near-interface Si dangling bond (back bonds: 2 Si, 1 O) in SiO2 on Si(001) (1.3 Å into the Si from interface 1) was studied in TASK (remark: one site in one model; shallow levels aren't counted), where its stable charge with the Fermi level at the VBM of Si equals 0.00 e and its stable charge with the Fermi level at the CBM of Si equals -1 e.